| compound | case | method | remark | result |
|---|---|---|---|---|
| one adsorbed rhodium atom at a step with a triangular microfacet (B type) on the (111) surface of palladium | - | transition-state theory on PBEsol | the same calculation in r2SCAN+rVV10 missed its lab check on barriers; the adatom is metastable, as it's lower once it enters or rearranges the surface | hopping rate per path for step descent at 25 °C 0.18 s⁻¹; hopping rate per path for step descent at 100 °C 76 s⁻¹; hopping rate per path for step descent at 250 °C 75000 s⁻¹; hopping rate per path for step descent at 400 °C 3.4e+06 s⁻¹ |
| wurtzite AlN | substitutional Li on the Al site, charge 0, spin 1, about Cs symmetry, nucleus: Al with 4 N at 1.87 to 1.91 Å, 1.91 Å from the atom with the most spin | PBEsol on HSE06 geometries | the isotropic part lacks core polarization | isotropic component of the aluminum-27 hyperfine interaction -8.91 MHz; ²⁷Al dipolar hyperfine coupling b (A∥ = a_iso + 2b) 0.58 MHz |
| reaction Rh(EtCp)(cod)* + O* → Rh(cyclo[CCH2CH2CHCHCH2CH2CH])(EtCp)* + OH* on Rh(100) | cod: 1,5-cyclooctadiene | harmonic transition-state theory on r2SCAN+rVV10//rev-vdW-DF2 | the same calculation in rev-vdW-DF2 missed its lab check on barriers; an adsorbate's ring lies on the surface, and has nearly left its metal | lg(k_rev/s⁻¹) at 300 °C, site-normalised, unit coverages -19.7 |
| elementary step SiH₄* → SiH₃* + H* on I-covered Mo(110) with 6.2 preadsorbed I atoms per nm² | slab cell with a surface area of 1.12 nm² | harmonic transition-state theory on RPBE//rev-vdW-DF2 | an adsorbed state may be short-lived; the saddle is mainly another motion than the bond's breaking | lg(k_rev/s⁻¹) at 300 °C, site-normalised, unit coverages 3.1 |